{"compound": "hexagonal NiPt2Sb3", "space_group": "#194", "method": "r²SCAN", "formation energy [eV/atom]": -0.38}
{"compound": "Li3Ag14IBr18", "space_group": "Cm", "method": "DD-RSH-CAM with spin-orbit coupling", "calculated band gap [eV]": 3.07}
{"compound": "orthorhombic MoIr2", "space_group": "#62", "system": "H_i", "method": "r²SCAN", "binding energy of one added H atom [eV]": -0.65, "volume that one added H atom takes up [Å³]": 2.1, "change of the cell's net moment with one H atom added [μB]": 0.00}
{"compound": "Li7Sr8Mg3Ga8Al14N31", "space_group": "P1", "method": "HSE", "calculated band gap [eV]": 3.48}
{"compound": "NaTi12B6O6N6", "space_group": "P-62m", "method": "r²SCAN", "density [g/cm³]": 4.37, "cohesive energy [eV/atom]": 6.55, "states at Fermi level [per eV per atom]": 0.234}
{"compound": "(102)-oriented orthorhombic Ta3Be2Si surface", "space_group": "#62", "method": "r²SCAN", "work function [eV]": 4.44}
{"compound": "(151)-oriented monoclinic Na3CaBiO5 surface", "space_group": "#12", "system": "against: water", "method": "band alignment in G0W0 (on r²SCAN's bands)", "ionisation energy by G0W0 [eV]": 6.58, "electron affinity by G0W0 [eV]": 2.93, "margin for making hydrogen at pH 7 by G0W0 [eV]": 1.10, "margin for making oxygen at pH 7 by G0W0 [eV]": 1.32, "limiting margin for splitting neutral water by G0W0 at the most stable face [eV]": 1.10}
{"compound": "monoclinic TlScW2O8", "space_group": "#13", "system": "neutral V_Tl, at the Tl-rich extreme", "method": "r²SCAN", "formation energy [eV]": 3.04}
{"compound": "Mn2Co3Ga", "space_group": "P-3m1", "method": "r²SCAN", "density [g/cm³]": 8.37, "energy above competing phases [meV/atom]": 25, "cohesive energy [eV/atom]": 4.10, "states at Fermi level [per eV per atom]": 0.38}
{"compound": "cubic La3AlO", "space_group": "#221", "method": "r²SCAN", "shear modulus [GPa]": 41, "Young's modulus [GPa]": 103}
{"compound": "orthorhombic MgBeSc2O5", "space_group": "#55", "method": "r²SCAN", "volume [Å³/atom]": 10.7}
{"compound": "(10-10)-oriented hexagonal TiTa4N5 surface", "space_group": "#189", "method": "r²SCAN", "surface energy [J/m2]": 3.18}
{"compound": "cubic neodymium digermanate (Nd2Ge2O7)", "space_group": "#227", "system": "(331) face", "method": "r²SCAN", "remark": "may be polar", "surface energy [J/m2]": 1.26}
{"compound": "orthorhombic Sc3Ir", "space_group": "#63", "system": "He_i", "method": "r²SCAN", "remark": "in a cell of 16 atoms", "binding energy of one added He atom [eV]": -1.64, "volume that one added He atom takes up [Å³]": 7.4}
{"compound": "ZrTaSi", "space_group": "I4/mmm", "method": "r²SCAN", "density [g/cm³]": 9.16, "cohesive energy [eV/atom]": 6.87, "states at Fermi level [per eV per atom]": 0.448}
{"compound": "K2CuAs", "space_group": "Cmcm", "method": "the study of doping limits (r²SCAN+rVV10, against HSE06's band edges)", "p-type doping limit above the valence-band top [eV]": -0.88, "n-type doping limit below the conduction-band bottom [eV]": 0.15}
{"compound": "ThAl2", "space_group": "I41/amd", "system": "(110) surface", "method": "r²SCAN", "surface energy [J/m2]": 1.43}
{"compound": "α-gallia", "system": "ion: Cu, by: interstitial, directions: 1", "method": "r²SCAN (on a learned potential's structures, which DFT didn't relax again where its forces were small, with any size correction from that potential's own relaxations)", "migration barrier for interstitial Cu along the easiest path [eV]": 1.26}
{"compound": "orthorhombic CaN4", "space_group": "#65", "method": "r²SCAN", "magnetic moment [μB/atom]": 0.00}
{"compound": "tetragonal LiFe7Co16Sn7P", "space_group": "#107", "method": "r²SCAN", "density [g/cm³]": 8.90, "energy above competing phases [meV/atom]": 86, "cohesive energy [eV/atom]": 4.33, "states at Fermi level [per eV per atom]": 0.13}
{"compound": "TlBa2InO5", "space_group": "Ima2", "system": "(211) surface", "method": "r²SCAN", "surface energy [J/m2]": 0.96}
{"compound": "schiavinatoite (NbBO4)", "method": "the study of doping limits (r²SCAN, against HSE06's band edges)", "p-type doping limit above the valence-band top [eV]": 0.99, "n-type doping limit below the conduction-band bottom [eV]": -0.73}
{"compound": "hexagonal NiPtAl", "space_group": "#189", "method": "r²SCAN", "formation energy [eV/atom]": -0.68}
{"compound": "Mg3NF3", "space_group": "Pm-3m", "method": "r²SCAN+rVV10", "magnetic moment [μB/atom]": 0.00}
{"compound": "monoclinic MgZn8GeF20", "space_group": "#8", "method": "HSE", "calculated band gap [eV]": 4.75}
{"compound": "(110)-oriented tetragonal VGa3 surface", "space_group": "#139", "method": "r²SCAN+rVV10", "surface energy [J/m2]": 1.55}
{"compound": "monoclinic Ga2TaSbO8", "space_group": "#13", "method": "r²SCAN", "volume [Å³/atom]": 10.6}
{"compound": "open-framework elemental silicon (Si24)", "method": "r²SCAN", "formation energy [eV/atom]": 0.11}
{"compound": "monoclinic Ba2Sr4C9", "space_group": "#12", "method": "r²SCAN", "density [g/cm³]": 4.41, "energy above competing phases [meV/atom]": 14, "cohesive energy [eV/atom]": 5.46}
{"compound": "tetragonal HfNbC2", "space_group": "#129", "method": "r²SCAN", "formation energy [eV/atom]": -0.86}
{"compound": "(100)-oriented cubic BiRhS surface", "space_group": "#198", "method": "r²SCAN", "ionization potential [eV]": 4.63}
{"compound": "tetragonal GaAlSb2", "space_group": "#115", "method": "r²SCAN+rVV10", "volume [Å³/atom]": 28.8}